Computed values

We ran r2SCAN on the Ni₅Sc₄Sr(110) surface (P4/mmm, tetragonal) (d_slab = 4.5 Å) and found that its surface energy is 1.1 J/m².

We ran PBEsol on a neutral V_{Zr} center (site 1 of 2) in C₅Nb₂WZr₂ (Cm, monoclinic) (30 atoms per supercell) and found that its density of states within about 0.4 eV of the Fermi energy is 0.293 states/eV per atom.

When a neutral V_{Sc} center (next to 1 Co, 4 Pd, 6 Sc and 3 Zn) in CoPd₂Sc₄Zn (R-3m, rhombohedral) (32-atom supercell, elemental reference states) is calculated with HSE06 (remark: doubtful: it includes the strain energy of another functional's geometry), the defect formation enthalpy ΔH_f is 2.0 eV.

When a Ti_{W} center in Mo₂TaW₂ (R-3m, rhombohedral) (1 in every 14 substituted) is calculated with r2SCAN+D3(BJ)-ATM, the density of states within about 0.4 eV of the Fermi energy is 0.428 states/eV per atom.

When the (10-10) surface of Sc2Pd3Al (P-3m1) (7.8 Å film) is calculated with HSEsol, the density of states within about 0.2 eV of the Fermi energy is 0.485 states/eV per atom.

When FeCo3 (P4/nmm) is calculated with r2SCAN+rVV10, the density of states within about 0.4 eV of the Fermi energy is 0.707 states/eV per atom, the spin polarization around the Fermi energy is -64.44 % and the maximum local spin moment is 2.994 μ_B.

We ran PBEsol on AgAl₂CuSe₄ (I-42m, tetragonal) and found that its Θ_D (elastic) is 251.1 K.

When the MoSiZr(100) surface (Pnma, orthorhombic) (d_slab = 13.9 Å) is calculated with r2SCAN, the average distance from each atom to its closest neighbor is 2.583 angstrom, the slab thickness between the outermost nuclei is 12.88 angstrom and the shortest interatomic distance is 2.418 angstrom.

When Ta substituting for Nb in HfNbTe4 (P-3m1) (1 in 4) is calculated with rMS-RPBEl, the density of states within about 0.4 eV of the Fermi energy is 0.458 states/eV per atom.

We ran PBEsol on the GaInZn(001) surface (C2/m, monoclinic) (d_slab = 6.0 Å) (remark: doubtful) and found that its density of states within about 0.2 eV of the Fermi energy is 0.400 states/eV per atom.

We ran vdW-DF-cx on a neutral Cu_{Mg} center in Cu₂GeMgSe₄ (I-42m, tetragonal) (32-atom supercell, elemental reference states) (remark: doubtful: it includes the strain energy of another functional's geometry) and found that its defect formation enthalpy ΔH_f is 2.2 eV.

We ran r2SCAN+rVV10+SOC on a Te_{Se} center (next to 4 Sr and 2 Y) in Se₅Sr₄Y (I4/m, tetragonal) (1 in every 15 substituted) and found that its energy of substitution is 0.9 eV.

We ran HSE06+D3 on a 2D sheet of SSb₆Se₃Te₅ (Cm, monoclinic) (number of layers: 1) and found that its cleavage energy is 0.2 J/m².

When the Ag₂La₂O₅(100) surface (C2/m, monoclinic) (d_slab = 18.4 Å) is calculated with HSE06, the density of states within about 0.2 eV of the Fermi energy is 0.204 states/eV per atom.

We ran MN15-L on Co₂FeGa₃Zr₃ (P-62m, hexagonal) and found that its density of states within about 0.4 eV of the Fermi energy is 0.817 states/eV per atom, its spin polarization around the Fermi energy is -42.90 % and its maximum local spin moment is 2.468 μ_B.

When a Hf_{Ti} center (3-fold site) in C₅Ti₄W₄ (R3m, rhombohedral) (1 in every 8 substituted) is calculated with r2SCAN+SOC, the density of states within about 0.4 eV of the Fermi energy is 0.441 states/eV per atom.